DFT results

We ran PBEsol on ordered Sn₀.₇₅Si₀.₂₅S₂ [C2] (remark: doubtful: it includes the strain energy of another functional's geometry) and found that its energy relative to the composition-weighted average of SnS₂ and SiS₂ in their I4̄2d forms is -6.361 meV per atom.